a 2-atom Fe cluster on α-cristobalite SiO2(101) with 4.9 F per nm² by r2SCAN+rVV10 (remark: this method missed its lab check; reactions weren't searched for, so a lower one may exist) => energy of a form that breaks surface bonds, relative to the lowest intact form -0.35 eV